Simulation summary

With r2SCAN, we obtain for a Zn atom (bonded to 4 O; 2.66 Å from the defect) at interstitial H (charge -1; as H on metal; nearest metals Zn at 1.6 Å, In at 1.9 Å, Zn at 2.4 Å, Zn at 2.7 Å and In at 2.8 Å) in amorphous InZnO_x (In/Zn = 1/1) (remark: such values missed their lab check; a learned potential made the glass; usually not the lowest form at this charge; the sign means little, as η is near 1) a quadrupole coupling C_Q of ⁶⁷Zn of -15.6 MHz and a field-gradient asymmetry η of 0.92.

With r2SCAN, we obtain for a Zn atom (bonded to 5 O; 2.30 Å from the defect) at interstitial H (charge +1; as a hydroxyl; nearest metals Zn at 2.3 Å, In at 2.6 Å, In at 2.7 Å, In at 2.8 Å and In at 2.9 Å) in amorphous phase of In-Ga-Zn-O with 5:1:3 cation stoichiometry (remark: such values missed their lab check; a learned potential made the glass) a quadrupole coupling C_Q of ⁶⁷Zn of 17.6 MHz and a field-gradient asymmetry η of 0.11.

Calculations on a Zn atom (bonded to 5 O; 2.70 Å from the defect) at interstitial H (charge +1; as a hydroxyl; nearest metals Ga at 2.4 Å, Zn at 2.5 Å, Zn at 2.7 Å, Zn at 2.8 Å and Ga at 2.9 Å) in amorphous InGaZnO4 with LAK on r2SCAN geometries (remark: such values missed their lab check; a learned potential made the glass; includes a lasting rearrangement of the glass) yield a quadrupole coupling C_Q of ⁶⁷Zn of -18.1 MHz.

With r2SCAN, we obtain for a Zn atom (bonded to 5 O; 3.81 Å from the defect) at an O vacancy holding one H (charge -1; as H on metal; the missing O was bonded to 4 Zn; nearest metals Zn at 1.4 Å, Zn at 1.6 Å, Zn at 1.8 Å, Zn at 2.2 Å and Zn at 3.6 Å) in amorphous Ga-Zn oxide (Ga:Zn = 1:5) (remark: such values missed their lab check; a learned potential made the glass; metals trap two of the electrons, and in HSE06 such forms are almost never as stable as charge +1) a quadrupole coupling C_Q of ⁶⁷Zn of -12.4 MHz and a field-gradient asymmetry η of 0.43.

Calculations on a Zn atom (bonded to 4 O; to 3 O without the defect; 2.43 Å from the defect) at interstitial H (charge +1; as a hydroxyl; nearest metals Zn at 2.4 Å, Zn at 2.4 Å, In at 2.7 Å, In at 3.4 Å and Ga at 3.5 Å) in amorphous In-Ga-Zn oxide (In:Ga:Zn = 2:2:1) with LAK on r2SCAN geometries (remark: such values missed their lab check; a learned potential made the glass) yield a quadrupole coupling C_Q of ⁶⁷Zn of -29.0 MHz.

Calculations on a Zn atom (bonded to 3 O; to 4 O without the defect; 1.69 Å from the defect) at an O vacancy (charge 0; the missing O was bonded to 1 In and 3 Zn; nearest metals Zn at 1.5 Å, Zn at 1.7 Å, Zn at 1.8 Å, In at 2.3 Å and Zn at 3.3 Å) in amorphous phase of In-Ga-Zn-O with 1:1:4 cation stoichiometry with HSE06 on r2SCAN geometries (remark: such values missed their lab check; a learned potential made the glass) yield a quadrupole coupling C_Q of ⁶⁷Zn of 12.6 MHz.

With LAK on r2SCAN geometries, we obtain for a Zn atom (bonded to 4 O; 2.59 Å from the defect) at interstitial H (charge +1; as a hydroxyl; nearest metals Zn at 2.5 Å, Zn at 2.6 Å, In at 2.6 Å, In at 2.6 Å and In at 2.8 Å) in amorphous phase of In-Ga-Zn-O with 5:1:6 cation stoichiometry (remark: such values missed their lab check; a learned potential made the glass) a quadrupole coupling C_Q of ⁶⁷Zn of 20.9 MHz.

With HSE06 on r2SCAN geometries, we obtain for a Zn atom (bonded to 4 O; 3.41 Å from the defect) at interstitial H (charge -1; as a hydroxyl; nearest metals Ga at 2.3 Å, Ga at 2.4 Å, Zn at 2.6 Å, Zn at 2.6 Å and Zn at 2.6 Å) in amorphous phase of In-Ga-Zn-O with 2:1:1 cation stoichiometry (remark: such values missed their lab check; a learned potential made the glass; it may ionize in a larger cell; metals trap two of the electrons, and in HSE06 such forms are almost never as stable as charge +1; the sign means little, as η is near 1) a quadrupole coupling C_Q of ⁶⁷Zn of -17.8 MHz.

Calculations on a Zn atom (bonded to 4 O; 2.79 Å from the defect) at interstitial H (charge -1; as a hydroxyl; nearest metals Zn at 2.5 Å, Zn at 2.5 Å, Zn at 2.6 Å, Zn at 2.8 Å and Zn at 3.0 Å) in amorphous phase of In-Ga-Zn-O with 1:3:6 cation stoichiometry with HSE06 on r2SCAN geometries (remark: such values missed their lab check; a learned potential made the glass; it may ionize in a larger cell; metals trap two of the electrons, and in HSE06 such forms are almost never as stable as charge +1) yield a quadrupole coupling C_Q of ⁶⁷Zn of 34.0 MHz.

With LAK on r2SCAN geometries, we obtain for a Zn atom (bonded to 4 O at 1.87 to 2.13 Å) in amorphous phase of In-Ga-Zn-O with 1:3:2 cation stoichiometry (melt-quench model no. 3, without defects) (remark: such values missed their lab check; a learned potential made the glass) a quadrupole coupling C_Q of ⁶⁷Zn of 29.6 MHz.

With r2SCAN, we obtain for a Zn atom (bonded to 5 O at 1.99 to 2.18 Å) in amorphous phase of In-Ga-Zn-O with 1:1:2 cation stoichiometry (melt-quench model no. 3, without defects) (remark: such values missed their lab check; a learned potential made the glass) a quadrupole coupling C_Q of ⁶⁷Zn of 22.8 MHz and a field-gradient asymmetry η of 0.05.

Calculations on a Zn atom (bonded to 4 O at 1.93 to 2.05 Å) in amorphous phase of In-Ga-Zn-O with 2:1:2 cation stoichiometry (melt-quench model no. 4, without defects) with HSE06 on r2SCAN geometries (remark: such values missed their lab check; a learned potential made the glass; the sign means little, as η is near 1) yield a quadrupole coupling C_Q of ⁶⁷Zn of 17.8 MHz.

With r2SCAN, we obtain for a Zn atom (bonded to 4 O; to 5 O without the defect; 2.12 Å from the defect) at an O vacancy (charge 0; the missing O was bonded to 1 In and 3 Zn; nearest metals Zn at 1.7 Å, Zn at 1.8 Å, Zn at 2.1 Å, In at 2.2 Å and Zn at 2.9 Å) in amorphous InZnO_x (In/Zn = 1/5) (remark: such values missed their lab check; a learned potential made the glass; it may ionize in a larger cell) a quadrupole coupling C_Q of ⁶⁷Zn of 27.2 MHz and a field-gradient asymmetry η of 0.43.

Calculations on a Zn atom (bonded to 4 O; 2.89 Å from the defect) at an O vacancy holding one H (charge -1; as H on metal; the missing O was bonded to 1 In, 1 Ga and 2 Zn; nearest metals In at 1.4 Å, In at 2.1 Å, In at 2.1 Å, Zn at 3.0 Å and Ga at 3.4 Å) in amorphous In-Ga-Zn oxide (In:Ga:Zn = 4:2:3) with r2SCAN (remark: such values missed their lab check; a learned potential made the glass; metals trap two of the electrons, and in HSE06 such forms are almost never as stable as charge +1) yield a quadrupole coupling C_Q of ⁶⁷Zn of 36.9 MHz and a field-gradient asymmetry η of 0.35.

With HSE06 on r2SCAN geometries, we obtain for a Zn atom (bonded to 3 O and 1 H; to 4 O without the defect; 1.81 Å from the defect) at an O vacancy holding two H (charge +2; as one H on metal and a hydroxyl; the missing O was bonded to 1 In and 3 Zn; nearest metals Zn at 2.0 Å, Zn at 2.3 Å, Zn at 2.4 Å, In at 2.4 Å and Zn at 3.2 Å) in amorphous InZnO_x (In/Zn = 1/3) (remark: such values missed their lab check; a learned potential made the glass) a quadrupole coupling C_Q of ⁶⁷Zn of 29.2 MHz.

With HSE06 on r2SCAN geometries, we obtain for a Zn atom (bonded to 5 O at 1.92 to 2.37 Å) in amorphous In-Ga-Zn oxide (In:Ga:Zn = 1:2:1) (defect-free, quenched sample 3) (remark: such values missed their lab check; a learned potential made the glass) a quadrupole coupling C_Q of ⁶⁷Zn of -19.0 MHz.